Calculations on tetragonal TiZr2Al intermetallic in I4/mmm, no. 139 (fixed ScZr2Al cell) with PBEsol yield a ρ(300 K) of 53 μΩ cm.
With r2SCAN, we obtain for Sc2Ni2Si in Immm a ρ(300 K) of 30 μΩ cm.
With PBEsol, we obtain for trigonal HfZrN (hafnium zirconium nitride) in P3m1, no. 156 a ρ(300 K) of 55 μΩ cm.
Calculations on tetragonal Mg2ZrIn intermetallic in P4/mmm, no. 123 with r2SCAN yield a ρ(300 K) of 17 μΩ cm.
With r2SCAN, we obtain for WC-type molybdenum phosphide a ρ(300 K) of 11 μΩ cm.
With PBEsol, we obtain for tetragonal NiCuZnAl intermetallic in P4mm, no. 99 a ρ(300 K) of 6 μΩ cm.
With PBEsol, we obtain for CaMgSi2Al in I-4m2 a ρ(300 K) of 21 μΩ cm.
With PBEsol, we obtain for orthorhombic ZnZr3 intermetallic in Cmcm, no. 63 (fixed MgZr3 cell) (remark: doubtful) a ρ(300 K) of 192 μΩ cm.
With r2SCAN, we obtain for tetragonal W2Si (tungsten silicide) in I4/mcm, no. 140 a ρ(300 K) of 23 μΩ cm.
With PBEsol, we obtain for orthorhombic WPt intermetallic in Pmma, no. 51 (fixed TaPt cell) a ρ(300 K) of 24 μΩ cm.
Calculations on tetragonal WNb intermetallic in P4_2/mmc, no. 131 with PBEsol yield a ρ(300 K) of 54 μΩ cm.
Calculations on VMo in P4/mmm (3 + 3 superlattice) with r2SCAN yield a ρ(300 K) of 11 μΩ cm.